Fe3Ni2B4 (Immm) | a learned potential, quasi-harmonic to first order, on a structure that the potential relaxed and DFT didn't | coefficient of linear thermal expansion parallel to c at room temperature (machine learning force field): 12.3 ppm/K
La₃OSc (Pm-3m, #221) | PET-OMat, quasi-harmonic to first order, on a structure that the potential relaxed and DFT didn't | coefficient of linear thermal expansion parallel to c at room temperature (machine learning force field): 11.9 ppm/K